According to binary-encounter-Bethe (BEB) theory on G0W0 levels//ωB97X-D3(BJ), gaseous TiF3Cl (name: chlorotrifluorotitanium) (remark: not checked against measurements) has an electron-impact TICS at 200 eV of 8.41 Å², an electron-impact TICS at 500 eV of 5.38 Å² and an electron-impact TICS at 1000 eV of 3.39 Å².
According to binary-encounter-Bethe (BEB) theory on G0W0 levels//ωB97X-D3(BJ), gaseous TiHF3 (name: trifluorohydridotitanium) (remark: not checked against measurements) has an electron-impact TICS at 200 eV of 6.45 Å², an electron-impact TICS at 500 eV of 4.26 Å² and an electron-impact TICS at 1000 eV of 2.71 Å².
At the binary-encounter-Bethe (BEB) theory on G0W0 levels//ωB97X-D3(BJ) level, gaseous BH3(CO) (name: carbonyltrihydridoboron) (remark: not checked against measurements) shows an electron-impact TICS at 200 eV of 4.75 Å², an electron-impact TICS at 500 eV of 2.84 Å² and an electron-impact TICS at 1000 eV of 1.74 Å².